1. SiCl2F2 adsorbed on a Si-terminated ZrSi2(021) slab (axes c < a < b): rev-vdW-DF2 zero-point energy change on adsorption 0.02 eV, net Bader charge on the adsorbate -0.05 e, work function change on adsorption (one adsorbate per 0.92 nm²) 0.08 eV, highest harmonic wavenumber of the adsorbate 946 cm-1
2. CH2CCHCHCHCCH adsorbate on Rh(100): rev-vdW-DF2 zero-point energy change on adsorption 0 eV, net Bader charge on the adsorbate -0.68 e, work function change on adsorption (one adsorbate per 1.16 nm²) -0.81 eV, highest harmonic wavenumber of the adsorbate 3031 cm-1
3. CH3N(CH3)CH2CH2NCH2 adsorbed on Al-terminated Ni2Al3(10-11): rev-vdW-DF2 zero-point energy change on adsorption 0.05 eV, net Bader charge on the adsorbate -1.70 e, work function change on adsorption (one adsorbate per 1.21 nm²) -0.93 eV, highest harmonic wavenumber of the adsorbate 3031 cm-1
4. Al(N(CH3)2)2F adsorbed on Al/Ru-terminated RuAl(110): rev-vdW-DF2 zero-point energy change on adsorption 0.04 eV, net Bader charge on the adsorbate 0.05 e, work function change on adsorption (one adsorbate per 1.01 nm²) -0.65 eV, highest harmonic wavenumber of the adsorbate 3017 cm-1
5. CO2 on the mixed silicon/titanium-terminated Ti5Si3 (0001) surface: rev-vdW-DF2 (remark: the program warned about an electronic state) zero-point energy change on adsorption 0 eV, net Bader charge on the adsorbate -1.22 e, work function change on adsorption (one adsorbate per 1.44 nm²) 0.38 eV, highest harmonic wavenumber of the adsorbate 1497 cm-1
6. tmeda adsorbed on Al-terminated NiAl(100), tmeda: tetramethylethylenediamine: rev-vdW-DF2 zero-point energy change on adsorption 0.07 eV, net Bader charge on the adsorbate -0.39 e, work function change on adsorption (one adsorbate per 1.0 nm²) -1.75 eV, highest harmonic wavenumber of the adsorbate 3013 cm-1
7. BHF2 adsorbate on Pt(111): rev-vdW-DF2 (remark: some starts fell apart, so it may be short-lived) zero-point energy change on adsorption 0.02 eV, net Bader charge on the adsorbate -0.02 e, work function change on adsorption (one adsorbate per 1.29 nm²) -0.22 eV, highest harmonic wavenumber of the adsorbate 2625 cm-1
8. adsorbed AlCl3 on the Al/Cu-terminated (001) facet of the η2 phase of CuAl (lattice parameters a > c > b): rev-vdW-DF2 zero-point energy change on adsorption 0.01 eV, net Bader charge on the adsorbate -0.47 e, work function change on adsorption (one adsorbate per 1.23 nm²) 0.66 eV, highest harmonic wavenumber of the adsorbate 514 cm-1